ωB97X-D3(BJ) run on gaseous MoO(OSiF(OSiH3)2)F3 finished: dipole moment = 1.48 D
LAK run on Si on Hf's site in a stack of monoclinic HfO2(010) between TiN(001) electrodes with 3.7 more O per nm², 3.6 Å from the electrode's outer plane at interface 1, in the monoclinic HfO2, at a site bonded to 6 O, 9.4×10¹³ per cm² (remark: one site in one model) finished: number of Bader electrons that the electrode gains from the defect = 0.10, Bader charge of the Si atom = 3.34 e
rev-vdW-DF2//r2SCAN+rVV10 run on Ru(0001) (clean surface), pentakis(dimethylamido)tantalum adsorbed on a full inhibitor layer of butanethiol (bound by BuSH → C4H9S* + ½ H2; 5.7 per nm²), 1.57 nm² cell (remark: not checked against measurements) finished: molecular adsorption energy (negative if bound) = -0.57 eV
ωB97M-V//ωB97X-D3(BJ) run on gas-phase reaction Si(CH3)3(OCH3) + SiH3NHSiH3 → Si(CH3)3(N(SiH3)2) + CH3OH, second reactant: a molecular model of an imide bridge; surface modeled: silicon nitride (remark: not checked against measurements) finished: activation enthalpy at 298 K (from separated reactants, singlet path) = 154.9 kJ/mol